Computed values

compound & symmetry & case & functional & E$_{form}$ [eV per atom] \\
\hline
Mn3CoSi4 & R3 & no spin & DFT (r2SCAN) & -0.3 \\
SrCa$_{2}$Pt & #63 & - & r2SCAN+rVV10 & -0.6 \\